Calculated properties

At the r2SCAN meta-GGA level, nickel molybdenum telluride (NiMo6Te8) (P1) shows a mean Bader basin volume (Ni) of 14.0 Å³, a mean Bader basin volume (Mo) of 15.3 Å³ and a mean Bader basin volume (Te) of 33.1 Å³.
According to r2SCAN meta-GGA, intermetallic CaNiRhGa2 (I-4m2) has a mean Bader basin volume (Ca) of 13.6 Å³, a mean Bader basin volume (Ni) of 15.8 Å³, a mean Bader basin volume (Rh) of 21.2 Å³ and a mean Bader basin volume (Ga) of 17.9 Å³.
According to r2SCAN meta-GGA, magnesium nickel arsenide (MgNiAs) (Pnma) has a mean Bader basin volume (Mg) of 5.8 Å³, a mean Bader basin volume (Ni) of 14.9 Å³ and a mean Bader basin volume (As) of 24.2 Å³.
At the r2SCAN+U level, nickel titanium oxide (Ni2TiO4) (Fd-3m) shows a mean Bader basin volume (Ni) of 8.4 Å³, a mean Bader basin volume (Ti) of 8.2 Å³ and a mean Bader basin volume (O) of 11.9 Å³.
At the r2SCAN meta-GGA level, intermetallic Nb3Mn (Fm-3m) shows a mean Bader basin volume (Nb) of 17.3 Å³ and a mean Bader basin volume (Mn) of 15.1 Å³.
At the r2SCAN+rVV10 level, thallium dysprosium indium iodide (Tl2DyInI6) (R3) shows a mean Bader basin volume (Tl) of 35.0 Å³, a mean Bader basin volume (Dy) of 17.3 Å³, a mean Bader basin volume (In) of 31.4 Å³ and a mean Bader basin volume (I) of 52.1 Å³.
At the r2SCAN meta-GGA level, CuLaNSi (P4/nmm) shows a mean Bader basin volume (La) of 19.9 Å³, a mean Bader basin volume (Cu) of 14.2 Å³, a mean Bader basin volume (Si) of 12.9 Å³ and a mean Bader basin volume (N) of 16.1 Å³.
At the r2SCAN meta-GGA level, intermetallic Pt3Zn7 (C2/m) shows a mean Bader basin volume (Pt) of 19.8 Å³ and a mean Bader basin volume (Zn) of 11.6 Å³.